First-principles data

Q: What does r2SCAN with HSE06 band edges give for Ge incorporated on the P sublattice (Ge(P)) in AlSiP3 in Pnma (Wyckoff position 8d at (0.11, 0.06, 0.61), chemical potential limit that minimizes the defect formation energy)?
A: The formation energy with the Fermi level at midgap is 1.40 eV.

Task: estimate the r2SCAN with HSE06 band edges result for interstitial Ca in Ca2HfO4 in Pbam (in the growth that favours it most) (remark: further charges may be stable).
Answer: formation energy with the Fermi level at midgap 1.04 eV

Q: What does r2SCAN with HSE06 band edges give for antisite Ca on the Sr sublattice (Ca(Sr)) in ordered Sr2.5Ca0.5AlO4F in Fmm2 (Wyckoff position 8d at (0.17, 0, 0.34), chemical potential limit that minimizes the defect formation energy)?
A: The formation energy with the Fermi level at midgap is 0.07 eV.

Q: What does r2SCAN+rVV10 with HSE06 band edges give for a native Se interstitial (Se(i)) in ordered Mg0.5Zn0.5Se in R3m (at the allowed chemical potentials that minimize its formation energy)?
A: The formation energy with the Fermi level at midgap is 1.68 eV.

Task: estimate the r2SCAN with HSE06 band edges result for Sb incorporated on the Ge sublattice (Sb(Ge)) in wurtzite-stannite copper cadmium germanium sulfide (at the allowed chemical potentials that minimize its formation energy).
Answer: formation energy with the Fermi level at midgap 1.33 eV

Q: What does r2SCAN+rVV10 with HSE06 band edges give for F incorporated on the I sublattice (F(I)) in bismuth iodide (BiI3) in P-31m (assuming phase equilibrium with the bulk decomposition products) (remark: further charges may be stable)?
A: The formation energy with the Fermi level at midgap is 0.59 eV.

Task: estimate the r2SCAN+rVV10 with HSE06 band edges result for a native Sn interstitial (Sn(i)) in 1T-tin(IV) selenide in P-3m1 (at the allowed chemical potentials that minimize its formation energy) (remark: further charges may be stable).
Answer: formation energy with the Fermi level at midgap 0.22 eV

Task: estimate the r2SCAN+rVV10 with HSE06 band edges result for O on S's site in BaS3 in P-421m (site 4e at 0.18 0.68 0.48, in the growth that favours it most) (remark: further charges may be stable).
Answer: formation energy with the Fermi level at midgap 1.31 eV